DFT results

Task: estimate the r2SCAN result for near-interface V_O for SiO2 on the polar c-plane faces of 4H-SiC (d = 4.0 Å into a-SiO2 from interface 1, 4H-SiC(0001) Si face / a-SiO2, 2 Si nearest neighbors) (remark: one site in one model; one charge is only metastable; a nearby site is lower; a lower state of another sort isn't counted; the same calculation in HSE06 missed its lab check).
Answer: +2/+1 trap level above the valence band edge of 4H-SiC -0.66 eV and +2/0 trap level above the valence band edge of 4H-SiC -0.62 eV